{"compound": "Ca3Np2PuN6", "space_group": "C2/m", "method": "r²SCAN", "mean Ca Bader volume [Å3]": 12.4, "mean Np Bader volume [Å3]": 17.0, "mean Pu Bader volume [Å3]": 17.2, "mean N Bader volume [Å3]": 15.5}
{"compound": "LiHgBr3", "space_group": "Cmc21", "method": "r2SCAN+rVV10", "mean Li Bader volume [Å3]": 4.0, "mean Hg Bader volume [Å3]": 24.2, "mean Br Bader volume [Å3]": 36.1}
{"compound": "Y2Fe2Ni15", "space_group": "R-3m", "method": "r²SCAN", "mean Y Bader volume [Å3]": 14.0, "mean Fe Bader volume [Å3]": 11.1, "mean Ni Bader volume [Å3]": 12.4}
{"compound": "KIr2As2", "space_group": "I4/mmm", "method": "r²SCAN", "mean K Bader volume [Å3]": 20.5, "mean Ir Bader volume [Å3]": 20.6, "mean As Bader volume [Å3]": 23.2}
{"compound": "Y2Co2Zn15", "space_group": "R-3m", "method": "r²SCAN", "mean Y Bader volume [Å3]": 16.3, "mean Co Bader volume [Å3]": 14.2, "mean Zn Bader volume [Å3]": 15.0}
{"compound": "K4MnNp3O12", "space_group": "Im-3m", "method": "r2SCAN+U", "mean K Bader volume [Å3]": 17.8, "mean Mn Bader volume [Å3]": 10.8, "mean Np Bader volume [Å3]": 13.8, "mean O Bader volume [Å3]": 14.7}
{"compound": "Co2NiPt9", "space_group": "P4/mmm", "method": "r²SCAN", "mean Co Bader volume [Å3]": 9.7, "mean Ni Bader volume [Å3]": 10.0, "mean Pt Bader volume [Å3]": 16.0}
{"compound": "RbSbH2Br8", "space_group": "P-1", "method": "r2SCAN+rVV10", "mean Rb Bader volume [Å3]": 29.7, "mean Sb Bader volume [Å3]": 15.0, "mean H Bader volume [Å3]": 5.0, "mean Br Bader volume [Å3]": 37.9}
{"compound": "RbBaCl3", "space_group": "R3c", "method": "r2SCAN+rVV10", "mean Rb Bader volume [Å3]": 28.5, "mean Ba Bader volume [Å3]": 27.8, "mean Cl Bader volume [Å3]": 39.1}
{"compound": "LaNi2Zn3", "space_group": "P6/mmm", "method": "r²SCAN", "mean La Bader volume [Å3]": 21.6, "mean Ni Bader volume [Å3]": 14.8, "mean Zn Bader volume [Å3]": 15.2}
{"compound": "Y3Mg3IrPtCu", "space_group": "P-6", "method": "r²SCAN", "mean Y Bader volume [Å3]": 16.5, "mean Mg Bader volume [Å3]": 7.8, "mean Ir Bader volume [Å3]": 38.8, "mean Pt Bader volume [Å3]": 38.0, "mean Cu Bader volume [Å3]": 38.5}
{"compound": "CaCu3Ga5", "space_group": "Cmcm", "method": "r²SCAN", "mean Ca Bader volume [Å3]": 15.6, "mean Cu Bader volume [Å3]": 17.0, "mean Ga Bader volume [Å3]": 17.4}
{"compound": "LiTl3Ce2Se6", "space_group": "C2/m", "method": "r2SCAN+rVV10", "mean Li Bader volume [Å3]": 4.4, "mean Tl Bader volume [Å3]": 30.4, "mean Ce Bader volume [Å3]": 19.6, "mean Se Bader volume [Å3]": 34.6}
{"compound": "Li2Mn2OF6", "space_group": "P-1", "method": "r2SCAN+U", "mean Li Bader volume [Å3]": 3.0, "mean Mn Bader volume [Å3]": 7.9, "mean O Bader volume [Å3]": 12.9, "mean F Bader volume [Å3]": 13.8}
{"compound": "CaGa4O7", "space_group": "C2/c", "method": "r²SCAN", "mean Ca Bader volume [Å3]": 12.7, "mean Ga Bader volume [Å3]": 8.8, "mean O Bader volume [Å3]": 16.3}
{"compound": "Cu6ZnAl2", "space_group": "C2/c", "method": "r²SCAN", "mean Cu Bader volume [Å3]": 14.1, "mean Zn Bader volume [Å3]": 12.0, "mean Al Bader volume [Å3]": 7.3}
{"compound": "Sr3In2Sn", "space_group": "Cmmm", "method": "r²SCAN", "mean Sr Bader volume [Å3]": 21.7, "mean In Bader volume [Å3]": 43.2, "mean Sn Bader volume [Å3]": 48.4}
{"compound": "CsKCdF4", "space_group": "I4mm", "method": "r²SCAN", "mean Cs Bader volume [Å3]": 33.9, "mean K Bader volume [Å3]": 21.5, "mean Cd Bader volume [Å3]": 13.6, "mean F Bader volume [Å3]": 16.5}
{"compound": "Mg2InGe", "space_group": "P21/m", "method": "r²SCAN", "mean Mg Bader volume [Å3]": 7.5, "mean In Bader volume [Å3]": 32.7, "mean Ge Bader volume [Å3]": 38.1}
{"compound": "TiWP2", "space_group": "P-3m1", "method": "r²SCAN", "mean Ti Bader volume [Å3]": 9.7, "mean W Bader volume [Å3]": 13.9, "mean P Bader volume [Å3]": 17.7}
{"compound": "TiRh3Ge2", "space_group": "P63/mmc", "method": "r²SCAN", "mean Ti Bader volume [Å3]": 10.0, "mean Rh Bader volume [Å3]": 16.5, "mean Ge Bader volume [Å3]": 13.6}
{"compound": "GaNbS2", "space_group": "P-6m2", "method": "r²SCAN", "mean Ga Bader volume [Å3]": 19.3, "mean Nb Bader volume [Å3]": 13.3, "mean S Bader volume [Å3]": 20.7}
{"compound": "cubic perovskite CsMgF3", "method": "r²SCAN", "mean Cs Bader volume [Å3]": 26.8, "mean Mg Bader volume [Å3]": 5.0, "mean F Bader volume [Å3]": 14.0}
{"compound": "Sr2Ca6La", "space_group": "P-6m2", "method": "r²SCAN", "mean Sr Bader volume [Å3]": 39.7, "mean Ca Bader volume [Å3]": 39.4, "mean La Bader volume [Å3]": 65.3}